[HISS] regular C-C bond near the SiO₂/4H-SiC interface (polar faces, model 4), 1.1 Å into the 4H-SiC from interface 1, the Si face, (0001), of 4H-SiC against SiO2 (remark: one site in one model; one charge is only metastable; the defect moves or rebonds away from this site; the same calculation in HSE06 missed its lab check): position of the +1/0 charge transition level relative to the valence-band maximum of 4H-SiC = -0.63 eV